Simulation summary

Ti4PtZn (P4/mmm); vdW-DF3-opt2; D(E) averaged from about 0.2 eV below to about 0.2 eV above E_F: 0.722 states/eV per atom
Al2SbAs (P4/mmm), -1.2% [110] uniaxial strain; r²SCAN; D(E) averaged from about 0.2 eV below to about 0.2 eV above E_F: 0.495 states/eV per atom; E_strain: 1.158 meV atom⁻¹; uniaxial stress (tension positive): -1.471 GPa